Computed values

PBEsol on HSE06 geometries run on h-BN in P63/mmc, vacancy of B, at the measured lattice, charge -1, spin 1, about D3h symmetry, nucleus: B with 3 N at 1.44 to 1.45 Å, 3.77 Å from the atom with the most spin, mean of 6 alike finished: isotropic component of the boron-11 hyperfine interaction = 2.71 MHz, b(¹¹B) (A∥ = a + 2b) = 0.49 MHz, boron-11 quadrupole coupling constant (QCC) = 3.42 MHz, N↑ − N↓ in the atom's Voronoi cell = 0.004 electrons